{"compound": "CrSbO4", "space_group": "I41md", "system": "start: HSE06", "method": "DFT (HSE06)", "band gap of the HSE06 run from which G0W0 starts [eV]": 2.78}
{"compound": "BeFe2SO4F4", "space_group": "Amm2, no. 38", "system": "start: HSE06", "method": "DFT (HSE06)", "band gap of the HSE06 run from which G0W0 starts [eV]": 4.15}